Simulation summary

When RuIrSi2 (Cm, monoclinic) is calculated with DFT (r2SCAN), the average net Bader charge per Ru atom is -0.68 e, the average net Bader charge per Ir atom is -1.33 e and the average net Bader charge per Si atom is 1.00 e.
When ZrSiS (P4/nmm) is calculated with DFT (r2SCAN), the average net Bader charge per Zr atom is 1.80 e, the average net Bader charge per Si atom is -0.60 e and the average net Bader charge per S atom is -1.20 e.
When C20H18N2O2S2 (P-1, triclinic) is calculated with r²SCAN+rVV10, the average net Bader charge per C atom is 0.15 e, the average net Bader charge per H atom is 0.11 e, the average net Bader charge per O atom is -1.19 e, the average net Bader charge per N atom is -1.34 e and the average net Bader charge per S atom is 0.10 e.
We ran DFT (r2SCAN) on TiV5W6 (Immm, orthorhombic) and found that its average net Bader charge per Ti atom is 1.16 e, its average net Bader charge per V atom is 0.73 e and its average net Bader charge per W atom is -0.80 e.
When SrB2Se4 (Cc, monoclinic) is calculated with DFT (r2SCAN), the average net Bader charge per Sr atom is 1.58 e, the average net Bader charge per B atom is 0.92 e and the average net Bader charge per Se atom is -0.86 e.
We ran DFT (r2SCAN) on CmFeC2 (Amm2, orthorhombic) and found that its average Bader charge of Cm is 1.61 e, its average net Bader charge per Fe atom is 0.46 e and its average net Bader charge per C atom is -1.04 e.
When Cs3TlTe4 (Immm, orthorhombic) is calculated with r²SCAN+rVV10, the average net Bader charge per Cs atom is 0.77 e, the average net Bader charge per Tl atom is 0.36 e and the average net Bader charge per Te atom is -0.67 e.
When C8H8BrNO (P-1) is calculated with r²SCAN+rVV10, the average net Bader charge per C atom is 0.06 e, the average net Bader charge per H atom is 0.14 e, the average net Bader charge per O atom is -0.78 e, the average net Bader charge per N atom is -0.69 e and the average net Bader charge per Br atom is -0.08 e.
We ran r²SCAN+rVV10 on Ag2HgSnSe4 (Pmn21, orthorhombic) and found that its average net Bader charge per Ag atom is 0.33 e, its average net Bader charge per Hg atom is 0.44 e, its average net Bader charge per Sn atom is 1.27 e and its average net Bader charge per Se atom is -0.59 e.
When LiPaSnSe4 (Imma, orthorhombic) is calculated with r²SCAN+rVV10, the average net Bader charge per Li atom is 0.90 e, the average net Bader charge per Pa atom is 2.15 e, the average net Bader charge per Sn atom is 0.99 e and the average net Bader charge per Se atom is -1.01 e.
We ran r²SCAN+U+rVV10 on MnPdCl6 (P-31m, trigonal) and found that its average net Bader charge per Mn atom is 1.45 e, its average net Bader charge per Pd atom is 1.02 e and its average net Bader charge per Cl atom is -0.41 e.
When CeNiZn (P-62m, hexagonal) is calculated with DFT (r2SCAN), the average net Bader charge per Ce atom is 1.23 e, the average net Bader charge per Ni atom is -0.93 e and the average net Bader charge per Zn atom is -0.30 e.
When HfNi2As (P63/mmc, hexagonal) is calculated with DFT (r2SCAN), the average net Bader charge per Hf atom is 1.72 e, the average net Bader charge per Ni atom is -0.53 e and the average net Bader charge per As atom is -0.65 e.
We ran DFT (r2SCAN) on Mn2Co2RhPtAl2 (P-4m2, tetragonal) and found that its average net Bader charge per Mn atom is 0.72 e, its average net Bader charge per Co atom is -0.54 e, its average net Bader charge per Rh atom is -1.97 e, its average net Bader charge per Pt atom is -2.29 e and its average net Bader charge per Al atom is 1.95 e.
When CdSiAsP (Cc) is calculated with DFT (r2SCAN), the average net Bader charge per Cd atom is 0.62 e, the average net Bader charge per Si atom is 1.75 e, the average net Bader charge per As atom is -1.01 e and the average net Bader charge per P atom is -1.37 e.
We ran DFT (r2SCAN) on Ba3Pt2Au4 (C2/m, monoclinic) and found that its average net Bader charge per Ba atom is 1.39 e, its average net Bader charge per Pt atom is -0.85 e and its average net Bader charge per Au atom is -0.61 e.
We ran r²SCAN+rVV10 on C34H44 (P-1) and found that its average net Bader charge per C atom is -0.01 e and its average net Bader charge per H atom is 0.01 e.
When Ca4IrIn (C2/c, monoclinic) is calculated with DFT (r2SCAN), the average net Bader charge per Ca atom is 1.22 e, the average net Bader charge per Ir atom is -2.23 e and the average net Bader charge per In atom is -2.65 e.
We ran r²SCAN+rVV10 on SrCaCuSb2 (Cmc21, orthorhombic) and found that its average net Bader charge per Sr atom is 1.41 e, its average net Bader charge per Ca atom is 1.35 e, its average net Bader charge per Cu atom is -0.14 e and its average net Bader charge per Sb atom is -1.31 e.
When NaAuF5 (P-1) is calculated with DFT (r2SCAN), the average net Bader charge per Na atom is 0.92 e, the average net Bader charge per Au atom is 1.88 e and the average net Bader charge per F atom is -0.56 e.
When C8H20Cl5Hg2N (P-1) is calculated with r²SCAN+rVV10, the average net Bader charge per N atom is -1.00 e, the average net Bader charge per H atom is 0.05 e, the average net Bader charge per Hg atom is 0.90 e, the average net Bader charge per C atom is 0.11 e and the average net Bader charge per Cl atom is -0.53 e.
When ordered K0.2Na0.8Br (C2/m, monoclinic) is calculated with r²SCAN+rVV10, the average net Bader charge per K atom is 0.82 e, the average net Bader charge per Na atom is 0.88 e and the average net Bader charge per Br atom is -0.86 e.
We ran r²SCAN+rVV10 on Ba2AuHfSe5 (Cmc21, orthorhombic) and found that its average net Bader charge per Ba atom is 1.44 e, its average net Bader charge per Au atom is -0.04 e, its average net Bader charge per Hf atom is 2.11 e and its average net Bader charge per Se atom is -0.99 e.
When SrCu4Al8 (I4/mmm) is calculated with DFT (r2SCAN), the average net Bader charge per Sr atom is 1.18 e, the average net Bader charge per Cu atom is -1.29 e and the average net Bader charge per Al atom is 0.50 e.
When BiMgF5 (C2/c) is calculated with DFT (r2SCAN), the average net Bader charge per Bi atom is 2.30 e, the average net Bader charge per Mg atom is 1.80 e and the average net Bader charge per F atom is -0.82 e.
We ran DFT (r2SCAN) on Ti3MoGa (Cmcm, orthorhombic) and found that its average net Bader charge per Ti atom is 0.86 e, its average net Bader charge per Mo atom is -1.29 e and its average net Bader charge per Ga atom is -1.17 e.
When Ti13Ir8Al9 (R3m, rhombohedral) is calculated with DFT (r2SCAN), the average net Bader charge per Ti atom is 1.31 e, the average net Bader charge per Ir atom is -3.95 e and the average net Bader charge per Al atom is 1.62 e.
We ran DFT (r2SCAN) on Pd14CuGe (Amm2, orthorhombic) and found that its average net Bader charge per Pd atom is -0.06 e, its average net Bader charge per Cu atom is 0.30 e and its average net Bader charge per Ge atom is 0.52 e.
We ran r²SCAN+rVV10 on AgGa2Se4 (P-42m, tetragonal) and found that its average net Bader charge per Ag atom is 0.34 e, its average net Bader charge per Ga atom is 1.07 e and its average net Bader charge per Se atom is -0.62 e.
We ran r²SCAN+rVV10 on C7H8O3 (P-1, triclinic) and found that its average net Bader charge per C atom is 0.37 e, its average net Bader charge per H atom is 0.13 e and its average net Bader charge per O atom is -1.21 e.
When YMg16Al12 (I-43m) is calculated with DFT (r2SCAN), the average net Bader charge per Y atom is 1.37 e, the average net Bader charge per Mg atom is 1.36 e and the average net Bader charge per Al atom is -1.93 e.
When SrPd9Ga3 (C2/m, monoclinic) is calculated with DFT (r2SCAN), the average net Bader charge per Sr atom is 1.40 e, the average net Bader charge per Pd atom is -0.33 e and the average net Bader charge per Ga atom is 0.53 e.